DFT results

formula & space group & case & theory & calculated band gap E$_{g}$ [eV] \\
\hline
BaMg$_{3}$ & P6$_{3}$/mmc, #194 & (10$\bar{1}$1)-oriented surface, 8.2 Å thick & HSE & 0.00 \\